formula; symmetry; theory; result
maricite FeNaPO4; -; r2SCAN+U; "Fe 3d orbital occupancy per atom 6.2; iron 3d band centre (filled states only, valence band top at zero) -3.15 eV; P 3p orbital occupancy per atom 1.1; phosphorus 3p band centre (filled states only, valence band top at zero) -6.56 eV; O 2p orbital occupancy per atom 5.1; oxygen 2p band centre (filled states only, valence band top at zero) -4.30 eV"
Ga3Ag5Sr2; P-4m2; r²SCAN; "Ag 4d orbital occupancy per atom 9.9; occupied Ag 4d band centre relative to EF -4.95 eV; Ga 4s orbital occupancy per atom 1.3; occupied Ga 4s band centre relative to EF -6.44 eV; Ga 4p orbital occupancy per atom 2.6; occupied Ga 4p band centre relative to EF -2.70 eV"
Zn2AgLiF6; C2/c; r²SCAN; "closest Li–F contact distance 1.84 angstrom; closest Zn–F contact distance 1.88 angstrom; closest Ag–F contact distance 2.44 angstrom"
PdFe3Cu2O8; R-3m; r2SCAN+U; compression modulus 173 GPa